formula & symmetry & case & method & remark & result \\
\hline
amorphous In-Ga oxide (In:Ga = 2:1) & - & O atom (bonded to 2 In and 1 Ga; 3.06 Å from the defect) at an O vacancy holding one H (charge -1; as H on metal; the missing O was bonded to 2 In and 1 Ga; nearest metals Ga at 1.9 Å, In at 2.1 Å, In at 2.3 Å, In at 3.2 Å and Ga at 3.3 Å) & r2SCAN meta-GGA & such values missed their lab check; a learned potential made the glass; metals trap two of the electrons, and in HSE06 such forms are almost never as stable as charge +1 & ¹⁷O quadrupolar coupling constant C_Q 3.97 MHz; η (EFG) 0.28 \\
GaP & - & Zr atom occupying a Ga lattice site (Zr$_{\mathrm{Ga}}$), charge -1, spin 1, about Td symmetry, nucleus: Zr with 4 P at 2.51 to 2.52 Å, part of the defect and with the most spin & HSE06 hybrid DFT & hardly checked against measurements for such a metal; much of the isotropic part may be the PAW potential's error; the isotropic part is numerically unsure by about 3 MHz; the orbital term is left out, and may be large; the isotropic part lacks core polarization & isotropic component of the ⁹¹Zr hyperfine tensor 44.1 MHz \\
germanium and cerium co-doped Hf$_{0.5}$Zr$_{0.5}$O$_{2}$, monoclinic P21/c polymorph, 6.25% and 6.25% of cation sites respectively & - & unstressed, disorder represented by a single Hf$_{14}$Zr$_{14}$Ge$_{2}$Ce$_{2}$O$_{64}$ quasirandom cell & DFT-LDA & not checked against measurements & energy above the polar orthorhombic phase (Pca2_1) -24.5 meV per formula unit \\
hydroxylated α-Al2O3(0001), with 15.3 bridging OH per nm² & - & reaction O-H* + O-W(NtBu)2(NMe2)* → (O)2W(NtBu)2* + HNMe2 (later ligand exchange; following O-H* + W(NtBu)2(NMe2)2 → O-W(NtBu)2(NMe2)* + HNMe2; the grafted W is bonded to one O and two OH of the surface), 1.37 nm² cell & r²SCAN+rVV10 & other bonds change too & highest occupied orbital energy E$_{HOMO}$ of the reacted slab (vacuum level at zero, any gaseous product desorbed) -4.62 eV; lowest unoccupied energy level of the product slab with respect to vacuum, without any gaseous by-product -2.05 eV; change in slab dipole per cell along the outward normal from before to after the step, once any volatile product has left -0.01 e Å \\
RuTi & Pm-3m & Mn migration by the vacancy mechanism, on Ti's site, paired with a vacancy of Ti & PBEsol on r²SCAN geometries & not checked against measurements; an upper bound; a lower path may be missing; activation energies built on it missed their lab check & migration barrier in all three dimensions 2.65 eV; energy of the highest solute–vacancy exchange transition state above the lowest-energy solute–vacancy pair 2.48 eV \\
Cd-doped AlAs (F-43m, 6.8×10²⁰ cm⁻³, 3.12% of Al sites substituted) & - & periodic charge-neutral doping, pristine r2SCAN lattice constants, SOC not included & HSE06 on r²SCAN geometries & this method missed its lab check; the mass is rough, as the band is strongly mixed & hole optical mass 0.544 m_0; bare plasma frequency ω$_{p}$ 1.32 eV \\
amorphous In-Zn oxide (In:Zn = 1:5) & - & O atom (bonded to 4 Zn; 3.61 Å from the defect) at an O vacancy (charge 0; the missing O was bonded to 4 Zn; nearest metals Zn at 1.7 Å, Zn at 1.8 Å, Zn at 1.9 Å, Zn at 2.1 Å and Zn at 3.2 Å) & HSE06 on r²SCAN geometries & such values missed their lab check; a learned potential made the glass; it may ionize in a larger cell & ¹⁷O quadrupolar coupling constant C_Q 2.60 MHz \\
monoclinic ZrO$_{2}$ & P2$_{1}$/c, No. 14 & pair made of an Al atom occupying a Zr lattice site and a Ga atom occupying a Zr lattice site (Al$_{\mathrm{Zr}}$–Ga$_{\mathrm{Zr}}$), charge -1, spin 1/2, about C1 symmetry, nucleus: Zr with 7 O at 2.03 to 2.29 Å, 2.23 Å from the atom with the most spin & PBEsol on HSE06 geometries & this charge is never the stable one & C$_{Q}$(⁹¹Zr) 33.0 MHz; Voronoi spin population of the atom -0.007 electrons \\
GaAs & - & pair made of a Ga-on-As antisite and a S atom occupying an As lattice site (Ga$_{\mathrm{As}}$–S$_{\mathrm{As}}$), charge +1, spin 1, about Cs symmetry, nucleus: Ga with 3 As at 2.43 to 2.47 Å and 1 Ga at 2.52 Å, 2.52 Å from the atom with the most spin, mean of 2 alike & r²SCAN on HSE06 geometries & the ground state is unsure; the isotropic part lacks core polarization; in a test radical the isotropic part was over 25% off the all-electron value & A$_{iso}$(⁶⁹Ga) 118 MHz; anisotropic part (A∥ − a$_{iso}$)/2 of the ⁶⁹Ga hyperfine interaction 28.7 MHz \\
beta-Ga2O3 & C2/m & N on O's site next to a vacancy of Ga, on the Ga site with 4 O neighbours at a mean 1.84 Å and the O site with 3 Ga neighbours at a mean 1.87 Å, net spin 1 μB at charge +1 and 2 μB at charge 0, in a metastable form at charge +1 & HSE06 hybrid DFT & it has rearranged away from the named sites; the same atoms are lower as another defect; one charge is never the lowest (negative U); the host also self-traps holes; such energies were too low in their lab check & vertical emission energy for radiative capture of a hole by the defect in charge state 0 0.49 eV \\
Si(OH)$_{2}$F-CH$_{3}$ + H$_{2}$SO$_{5}$ reaction in water (Si–C bond oxidation, low-k OSG cluster model) & - & 3 extra waters included explicitly, relative to the preassociated etchant at 1 M, multistep oxidation path & ωB97M-V/C-PCM//B3LYP-D4 & this method missed its lab check; probably too high, as this functional overestimates saddles with a long O-O bond & ΔG‡_TS2 vs. infinitely separated reactants, C-O formation, Si-C and O-O scission, H transfer, 25 °C 140.8 kJ/mol \\
H/Ge(111) at a coverage of one H on every top-layer Ge atom & - & etch step (*Ge)SiF3 → *GeF + SiF2(g) (SiF2 leaving), supercell cross-section 1.25 nm² & r²SCAN+rVV10 & the saddle may be that of another motion & ZPE correction to E$_{a}$ -0.08 eV \\
a-Si$_{2}$N$_{2}$O with coverages of 1.7 nm⁻² for NH$_{2}$, 3.4 nm⁻² for OH and 3.4 nm⁻² for NH & - & etch step (*N)(*O)2Si(NH2) + HF(g) → (*N)(*O)SiF(NH2) + *OH (HF breaking the Si-O back bond), Si site, starting coordination 2 O (1.63, 1.64 Å) + 2 N (1.71, 1.72 Å), rupture of the 1.63 Å bond, lateral cell area 1.18 nm² & r²SCAN+rVV10 & its edge-sharing tetrahedra may be unusually reactive; one patch of a glass that a learned potential made; one site of one small amorphous model; the surface is metastable, as it has a lower form & zero-point vibrational energy (ZPVE) contribution to the reaction energy from isolated reactants to product 0.12 eV \\
atomic I adsorbate on Si-terminated tetragonal WSi$_{2}$(112) with a preadsorbed CH$_{3}$ density of 4.8 per nm² & - & cell cross-section 1.24 nm^2 & rev-vdW-DF2 & the surface itself rearranges & net adsorbate charge (Bader partitioning of the electron density) -0.35 e; adsorption-induced work function change -0.10 eV; highest unscaled harmonic adsorbate frequency ω$_{max}$ 100 cm-1 \\
interstitial F atom beneath the tetragonal MoSi$_{2}$(112) surface with Si termination & - & 9.7 F/nm² adlayer (8 per cell), weakest-bound atom placed in its most stable position at most 2.15 Å beneath the surface, all others adsorbed & BEEF-vdW on rescaled rev-vdW-DF2 geometries & the same calculation in rev-vdW-DF2 missed its lab check on pure metals & relative energy (on-surface fluorine taken as zero) 5.36 eV \\
a shorted capacitor of polar (Pca21) Hf0.5Zr0.5O2 (001) between Ti-ended TiN(111) electrodes & - & 8 cation planes thick, ordered alloy, rock-salt TiN strained to fit the film, abrupt single-domain model, polarization counted from cubic fluorite, with Hf in place of all the outermost cations at its top interface, polarized away from the top interface & r²SCAN+rVV10 & the same calculation in HSE06 missed its lab check; the film became distorted at an interface & electron Schottky barrier height with polarization pointing away from the interface 0.84 eV; electron injection barrier at the electrode to which the polarization points 0.39 eV; depth of the valence-band maximum below the electrode Fermi level (P away from the interface) 3.75 eV; hole injection barrier at the electrode to which the polarization points 4.19 eV \\
BAs (F-43m) with a substitutional zinc concentration of 2.3×10²¹ cm⁻³ (6.25% of the boron sublattice) & - & periodic charge-neutral doping, pristine r2SCAN lattice constants, SOC not included & LAK on r²SCAN geometries & not checked against measurements & spectral weight of the unfolded band at the Fermi surface 62 %; projection of the band onto Zn atoms at the Fermi surface 10 %; replaced-atom character of the undoped band at the Fermi surface 2.8 % \\
freestanding HfO$_{2}$ membrane with (001) faces and 6 cation layers, derived from the antipolar orthorhombic Pbca polymorph & - & planes indexed in a 10.0 Å × 5.2 Å × 5.0 Å cell, no surface passivation, 2 substitutional Al (Hf site, top cation layer) and 1 vacant O site per 52 Å² cell & r²SCAN+rVV10 & not checked against measurements & mean effective coordination number (ECoN) of Al 4.35; average length of the bonds formed by aluminum 1.810 Å; average Bader charge of Al 2.49 e; shortest interatomic distance d(Al–Al) 3.25 Å; minimum Al–oxygen vacancy separation 2.27 Å; mean Δ(bond vector) far from dopants 0.03 Å \\
reaction Mo(CH2CHCH2)Cp(CO)2* → Mo(CH2CHCH2)(CO)2* + (Cp)* on Mo(321) precovered with 1.8 CH2CHCH2 per nm² & - & cell cross-section 1.67 nm^2 & RPBE//rev-vdW-DF2 & the layer rearranges into a higher form than its reference, and a lower one may exist; an adsorbate's ring lies on the surface, and has nearly left its metal; the search may have missed a lower arrangement of the layer & E$_{a}$ from the adsorbed reactant 0.70 eV \\
interstitially incorporated Mo in amorphous Sc$_{2}$O$_{3}$ & - & energetically preferred site of each cell, arithmetic mean over cells & HSE06 on r²SCAN geometries & not checked against measurements; a learned potential made the glass & (6+/5+) CTL above the VBM 1.61 eV; (5+/4+) CTL above the VBM 2.30 eV; (4+/3+) CTL above the VBM 3.20 eV; (3+/0) CTL above the VBM 4.44 eV \\
4H-SiC & P63mc & Ga on Si's site next to S on C's site, 4H polytype, charge +1, Cs symmetry, atom: the defect's S, with 3 Si and 1 Ga as neighbours & PBEsol at r²SCAN's lattice & - & Einstein wavenumber ν̃_E in the stiffest direction with the remaining atoms held fixed 415 cm-1 \\
second intermediate in the aqueous cleavage of the Si-Si bond of SiF3-SiH2CH3 (a cluster model of carbon-doped silicon) by F⁻ & - & 3 further explicit waters, etchant at 1 mol/L, associative path; at this point: adduct & ωB97M-V/SMD//B3LYP-D4 & - & WBI of the Si–Si bond to the leaving group 0.84; q$_{IAO}$(central Si) 1.66 e; IAO-derived partial atomic charge on the Si being displaced 0.46 e; Si–O Wiberg index for the newly created bond 0.32 \\
CH$_{3}$CC* → CH$_{2}$CC* + H* on Al/Cu-terminated θ-CuAl$_{2}$(101) & - & - & optB88-vdW//rev-vdW-DF2 & not checked against measurements & ΔE$_{rxn}$ (species adsorbed separately) 0.13 eV \\
interstitially incorporated Nb in amorphous TaC & - & largest interstitial voids as initial sites, relaxed, arithmetic mean over sites & r2SCAN meta-GGA & this method missed its lab check; a learned potential made the glass; the glass settled further at some sites; other atoms move most in some hops; single hops understate the barrier to diffusion & lowest single-hop migration barrier 2.22 eV \\